Calculated properties

crystal	space group	functional	volume per atom [Å^3/atom]
CdPbSTe	R3m, rhombohedral	GGA-PBEsol	31.3